compound; system; functional; remark; result
bare (001) surface of monoclinic HfO2; N atom (bonded to N, and to O and Hf of the surface) of intact adsorbed N2O, θ = 0.95 nm⁻²; r²SCAN on r²SCAN+rVV10 geometries; "the surface is metastable, as it has a lower form; less sure, as electrons probably drifted into a level that the hole pulls down"; "Bader atomic charge q(N) in the core-hole final state, hole charge counted -0.30 e; Bader electrons gained by the adsorbate upon core-hole creation (overestimates the charge transfer) 0.65"
TiN(111) with NH adsorbed at 100% of the lattice positions that the next N atoms would occupy; "N atom (in C4H13N2Si; bonded to 2 C and Si; accepting an H bond from N; one of 2 alike) of the adsorbed product of the step N-H* + SiH(NMe2)3 → N-SiH(NMe2)2* + HNMe2, θ = 1.08 nm⁻²"; r²SCAN on r²SCAN+rVV10 geometries; "an idealized termination; the product may have lower forms"; "ground-state q_Bader(N) -1.50 e; range of initial-state N 1s core-level shifts among like atoms (max − min) 0.12 eV"